Calculations on HfTa2Ge4Si2 (space group P2) with PBE (remark: doubtful: it includes the strain energy of another functional's geometry) yield an energy of mixing from Ta3Ge4Si2 and Hf3Ge4Si2 in the C222 structure of -11.74 meV/atom.